First-principles data

Within PET-OMat-S (machine-learned potential), HfSc3C2Sb2 (P3m1) is found to have a shear modulus (Hill average) of 64.81 GPa, a Young's modulus (Hill average) of 161.7 GPa, an elastic constant C11 of 193.0 GPa, an elastic constant C12 of 69.24 GPa, an elastic constant C13 of 56.68 GPa and an elastic constant C33 of 208.7 GPa.
Within PBEsol, InCsBr3 (P-1) is found to have a shear modulus (Hill average) of 3.88 GPa, a Young's modulus (Hill average) of 10.16 GPa, a Poisson's ratio (Hill average) of 0.308, a longitudinal speed of sound in a polycrystal of 1.899 km/s and a transverse speed of sound in a polycrystal of 1.000 km/s.
Within MACE-MPA-0 (machine-learned potential), Pd5Te (Cmmm) is found to have a shear modulus (Hill average) of 27.34 GPa, a Young's modulus (Hill average) of 76.96 GPa, a Poisson's ratio (Hill average) of 0.408, a longitudinal speed of sound in a polycrystal of 3.965 km/s, a transverse speed of sound in a polycrystal of 1.565 km/s and an elastic Debye temperature of 208.0 K.
Within SevenNet-0 (machine-learned potential), PbSnTi4Ta2 (C2) is found to have a shear modulus (Hill average) of 30.41 GPa, a Young's modulus (Hill average) of 84.32 GPa, a highest zone-centre vibration of the computed cell of 189.9 cm⁻¹, an energy of mixing from Ti6SnPb and Ta6SnPb in the F4132 structure of 11.60 meV/atom, a Poisson's ratio (Hill average) of 0.386 and a longitudinal speed of sound in a polycrystal of 4.086 km/s.
Zn3NiPt (C2/c) was studied in MACE-MPA-0 (machine-learned potential), where its shear modulus (Hill average) equals 49.36 GPa, its Young's modulus (Hill average) equals 132.2 GPa, its Poisson's ratio (Hill average) equals 0.339, its longitudinal speed of sound in a polycrystal equals 4.289 km/s, its transverse speed of sound in a polycrystal equals 2.117 km/s and its elastic Debye temperature equals 296.7 K.
Within PBEsol, Sn5Ge5Si6 (Cm) is found to have a shear modulus (Hill average) of 33.88 GPa, a Young's modulus (Hill average) of 85.93 GPa, a Poisson's ratio (Hill average) of 0.268 and a Vickers hardness (empirical estimate) of 5.116 GPa.
Ni2CoW3Ti6 (Cmmm) was studied in PET-OMat-S (machine-learned potential), where its shear modulus (Hill average) equals 53.27 GPa, its Young's modulus (Hill average) equals 144.5 GPa, its highest zone-centre vibration of the computed cell equals 297.4 cm⁻¹, its energy of mixing from Ti2WCo and Ti2WNi in the P4/mmm structure equals 2.822 meV/atom, its Poisson's ratio (Hill average) equals 0.356 and its longitudinal speed of sound in a polycrystal equals 5.009 km/s.
GeSi13 (Cm) was studied in PET-OMat-S (machine-learned potential), where its shear modulus (Hill average) equals 59.36 GPa, its Young's modulus (Hill average) equals 144.4 GPa, its Poisson's ratio (Hill average) equals 0.217 and its Vickers hardness (empirical estimate) equals 8.964 GPa.
InRh4Mg5 (P4/mmm) was studied in PET-OMat-S (machine-learned potential), where its shear modulus (Hill average) equals 43.31 GPa, its Young's modulus (Hill average) equals 110.8 GPa, its elastic constant C11 equals 139.4 GPa, its elastic constant C12 equals 64.47 GPa, its elastic constant C13 equals 63.25 GPa and its elastic constant C33 equals 102.4 GPa.
Within MACE-MPA-0 (machine-learned potential), Al2Rh3Fe (P4/mmm) is found to have a shear modulus (Hill average) of 92.63 GPa, a Young's modulus (Hill average) of 242.0 GPa, an elastic constant C11 of 309.3 GPa, an elastic constant C12 of 137.3 GPa, an elastic constant C13 of 173.6 GPa and an elastic constant C33 of 287.7 GPa.
Within PET-OMat-S (machine-learned potential), MoW3N4 (Pmn2_1) is found to have a shear modulus (Hill average) of 135.0 GPa, a Young's modulus (Hill average) of 359.7 GPa, a Poisson's ratio (Hill average) of 0.332, a longitudinal speed of sound in a polycrystal of 6.155 km/s, a transverse speed of sound in a polycrystal of 3.087 km/s and an elastic Debye temperature of 473.7 K.
HgCd2MgSe4 (I-42m) was studied in r²SCAN, where its shear modulus (Hill average) equals 15.45 GPa, its Young's modulus (Hill average) equals 42.10 GPa, its elastic constant C11 equals 62.07 GPa, its elastic constant C12 equals 44.99 GPa, its elastic constant C13 equals 45.21 GPa and its elastic constant C33 equals 63.08 GPa.
Cr2TaNbC4 (R-3m) was studied in SevenNet-0 (machine-learned potential), where its shear modulus (Hill average) equals 92.58 GPa, its Young's modulus (Hill average) equals 245.9 GPa, its elastic constant C11 equals 386.0 GPa, its elastic constant C12 equals 204.3 GPa, its elastic constant C13 equals 172.4 GPa and its elastic constant C33 equals 303.0 GPa.
Within MACE-MPA-0 (machine-learned potential), Al2PdPtBa (Cmme) is found to have a shear modulus (Hill average) of 27.51 GPa, a Young's modulus (Hill average) of 73.13 GPa, an elastic constant C11 of 112.9 GPa, an elastic constant C12 of 41.36 GPa, an elastic constant C13 of 60.41 GPa and an elastic constant C33 of 92.23 GPa.
Cu2HfSeS2 (P21/m) was studied in PET-MAD-S 1.6 (machine-learned potential), where its shear modulus (Hill average) equals 24.08 GPa, its Young's modulus (Hill average) equals 62.45 GPa, its highest zone-centre vibration of the computed cell equals 343.2 cm⁻¹, its energy of mixing from Cu2HfS3 and Cu2HfSe3 in the P21/m structure equals 5.052 meV/atom, its Poisson's ratio (Hill average) equals 0.297 and its longitudinal speed of sound in a polycrystal equals 3.684 km/s.
Within MACE-MPA-0 (machine-learned potential), Zr8Ga3Co (P422) is found to have a shear modulus (Hill average) of 30.24 GPa, a Young's modulus (Hill average) of 81.98 GPa, a highest zone-centre vibration of the computed cell of 169.2 cm⁻¹, an energy of mixing from Zr2Co and Zr2Ga in the I4/mcm structure of 22.45 meV/atom, a Poisson's ratio (Hill average) of 0.355 and a longitudinal speed of sound in a polycrystal of 4.412 km/s.
Within SevenNet-0 (machine-learned potential), Co11Pb5 (Pm-3m) is found to have a shear modulus (Hill average) of 10.54 GPa, a Young's modulus (Hill average) of 30.82 GPa, an elastic constant C11 of 136.2 GPa, an elastic constant C12 of 134.2 GPa, an elastic constant C44 of 30.43 GPa and a highest zone-centre vibration of the computed cell of 186.5 cm⁻¹.
Within PET-MAD-S 1.6+D3(BJ) (machine-learned potential), Cd2Pb3S5 (C2/m) is found to have a shear modulus (Hill average) of 28.12 GPa, a Young's modulus (Hill average) of 73.40 GPa, a Poisson's ratio (Hill average) of 0.305, a longitudinal speed of sound in a polycrystal of 3.773 km/s, a transverse speed of sound in a polycrystal of 1.998 km/s and an elastic Debye temperature of 231.3 K.
Within PET-OMat-S (machine-learned potential), Mg2Pd10Al3Ga (Amm2) is found to have a shear modulus (Hill average) of 50.23 GPa, a Young's modulus (Hill average) of 133.4 GPa, a highest zone-centre vibration of the computed cell of 345.3 cm⁻¹, an energy of mixing from MgPd5Al2 and MgPd5Ga2 in the I4/mmm structure of -0.051 meV/atom, a Poisson's ratio (Hill average) of 0.328 and a longitudinal speed of sound in a polycrystal of 4.763 km/s.
Ca2AsH (P4/nmm) was studied in SevenNet-l3i5 (machine-learned potential), where its shear modulus (Hill average) equals 22.51 GPa, its Young's modulus (Hill average) equals 57.48 GPa, its elastic constant C11 equals 67.99 GPa, its elastic constant C12 equals 39.34 GPa, its elastic constant C13 equals 14.41 GPa and its elastic constant C33 equals 116.2 GPa.
Within optPBE-vdW, LiNbO3-type zinc metatitanate (R3c) is found to have a shear modulus (Hill average) of 67.71 GPa, a Young's modulus (Hill average) of 179.0 GPa, an elastic constant C11 of 296.5 GPa, an elastic constant C12 of 149.0 GPa, an elastic constant C13 of 101.9 GPa and an elastic constant C33 of 232.9 GPa.
Within PET-MAD-S 1.6 (machine-learned potential), CaC2N2S2 (C2/c) is found to have a shear modulus (Hill average) of 18.80 GPa, a Young's modulus (Hill average) of 47.28 GPa, a Poisson's ratio (Hill average) of 0.258, a longitudinal speed of sound in a polycrystal of 5.169 km/s, a transverse speed of sound in a polycrystal of 2.954 km/s and an elastic Debye temperature of 378.6 K.
SnRu6Hf5 (Immm) was studied in PET-OMAD-S (machine-learned potential), where its shear modulus (Hill average) equals 106.9 GPa, its Young's modulus (Hill average) equals 271.9 GPa and its Poisson's ratio (Hill average) equals 0.272.
NiPd2VGe2 (P-4m2) was studied in MACE-MPA-0 (machine-learned potential) (remark: doubtful: the cell is unstable against strain in DFT), where its shear modulus (Hill average) equals 26.04 GPa, its Young's modulus (Hill average) equals 73.38 GPa, its elastic constant C11 equals 161.2 GPa, its elastic constant C12 equals 126.5 GPa, its elastic constant C13 equals 104.3 GPa and its elastic constant C33 equals 217.7 GPa.